{"formula": "Ta", "sg": "No. 229", "case": "Ni_Ta at the 1/2⟨111⟩ screw dislocation, 1/2⟨111⟩ dislocation, line along ⟨111⟩, one defect every 8.5 Å along the dislocation", "xc": "GGA-PBEsol", "shortest interatomic distance to Ni at the core [Å]": 2.61, "net charge of Ni at the dislocation core from Löwdin population analysis [e]": 0.49, "lowest-energy site to core center distance [Å]": 3.1, "excess Voronoi volume of its most stable site in the clean dislocation core [%]": 0.6}